Within r2SCAN+rVV10, Na2GeCl6 (Fm-3m) is found to have a theoretical bandgap energy of 2.10 eV. RbVF6 (R-3m) was studied in HSE, where its theoretical bandgap energy equals 4.90 eV. Within r²SCAN, OsReO4 (Cmmm) is found to have a theoretical bandgap energy of 0.00 eV. K2BaMo2O8 (R-3m) was studied in HSE, where its theoretical bandgap energy equals 5.98 eV. Within GW (G0W0@r2SCAN), potassium pyrosulfate (C2/c) is found to have a theoretical bandgap energy of 9.53 eV. Rb4SnSbI3 (P3m1) was studied in HSE, where its theoretical bandgap energy equals 0.50 eV. Within HSE, jadeite (NaAlSi2O6) is found to have a theoretical bandgap energy of 7.43 eV. Within evGW0, SiNH (Pca21) is found to have a theoretical bandgap energy of 7.70 eV. Within HSE, BaPbTi2O6 (R3m) is found to have a theoretical bandgap energy of 3.73 eV. CaBiAlO4 (I4mm) was studied in HSE, where its theoretical bandgap energy equals 3.41 eV. BaAgInP2 (I-4m2) was studied in r2SCAN+rVV10, where its theoretical bandgap energy equals 0.41 eV. Within HSE06+D3, rock-salt cobalt(II) oxide (Fm-3m) is found to have a theoretical bandgap energy of 2.88 eV.